DFT results

* CaCd3Ge (P4/nmm): PET-MAD-S 1.6 (machine-learned potential) elastic tensor component C44 12.34 GPa, highest Gamma-point phonon wavenumber of the calculated cell 219.6 cm⁻¹